We ran HSE06 on r2SCAN geometries on a Ga atom (bonded to 4 O; 1.98 Å from the defect) at an O vacancy holding one H (charge +1; as H on metal; the missing O was bonded to 1 In, 2 Ga and 1 Zn; nearest metals Ga at 2.0 Å, Ga at 2.0 Å, Zn at 2.1 Å, In at 2.4 Å and Zn at 3.7 Å) in low-density non-crystalline InGaZnO₄ (mass density 5.24 g/cm³) (remark: such values missed their lab check; a learned potential made the glass; the structure isn't a minimum in HSE06) and found that its quadrupole coupling C_Q of ⁷¹Ga is -14.9 MHz.